compound & system & theory & remark & segregation energy from the same defect in bulk NiSi (negative if bound) [eV] \\
\hline
diffusion of the interstitial H along the (011) twin boundary in MnP-type NiSi & - & RPBE & not checked against measurements & -0.11 \\
diffusion of the Si vacancy along the coincidence interface of Pnma NiSi(010) with two sheets of graphene & near-coincidence match of 4:21 surface cells, in-plane rotation 12.6°, misfit accommodated by straining graphene 2.4% and 1% & r²SCAN+rVV10 & the same calculation in r2SCAN missed its lab check; an idealized interface & -1.12 \\